Simulation summary

With r2SCAN-L, we obtain for In3GaSe2S2 (space group R3m) a calculated min. direct gap of 0.983 eV. With r2SCAN, we obtain for PbSiC (space group P-3m1) (remark: without LO-TO splitting) a maximum zone-center phonon frequency (no LO-TO splitting) of 1421 cm^-1. Calculations on Nb2Pt (space group P4/nmm) with HSEsol yield a softest optical mode frequency at q = 0 (negative if unstable) of 73.13 cm^-1. Calculations on Al3GaN4 (space group P-43m) with r2SCAN yield an average lattice thermal conductivity at 300 K of 127.8 W m-1 K-1 and a κ_l,avg (300 K, no isotope scattering) of 134.2 W m-1 K-1.